First-principles data

melt-quenched amorphous InGaZnO4 (quench rate 270 K/ps), O vacancy (charge +1; the missing O was bonded to 1 In and 2 Zn; nearest metals Zn at 1.7 Å, In at 1.9 Å, Zn at 2.3 Å, In at 3.3 Å and Zn at 3.3 Å) by r2SCAN (remark: not checked against measurements; a learned potential made the glass; it may ionize in a larger cell; this form is never the stable one in HSE06) → rms width of the whole ESR spectrum from In, Ga and H hyperfine coupling 394.3 mT, rms EPR linewidth ΔB_rms (whole pattern, In, Ga and H hyperfine structure, top-contributing nucleus left out) 20.4 mT, participation ratio (PR) of the spin density as a fraction of a roughly 170-atom cell 0.046
amorphous indium gallium zinc oxide with an atomic ratio of In:Ga:Zn = 2:1:1, O vacancy holding one H (charge 0; as H on metal; the missing O was bonded to 3 In and 1 Zn; nearest metals In at 1.8 Å, Zn at 2.1 Å, In at 2.2 Å, In at 2.4 Å and Ga at 3.3 Å) by r2SCAN (remark: not checked against measurements; a learned potential made the glass; it may ionize in a larger cell; this form is never the stable one in HSE06) → rms width of the whole ESR spectrum from In, Ga and H hyperfine coupling 257.2 mT, rms EPR linewidth ΔB_rms (whole pattern, In, Ga and H hyperfine structure, top-contributing nucleus left out) 163.7 mT, participation ratio (PR) of the spin density as a fraction of a roughly 170-atom cell 0.056